PW91 run on HfZrCN [R3m] (remark: doubtful: it includes the strain energy of another functional's geometry) finished: formation energy = -1.40 eV/atom
DFT (LDA) run on hexagonal Pd2Co2GeSi [P-6m2] (remark: not the ground state) finished: formation energy = -0.24 eV/atom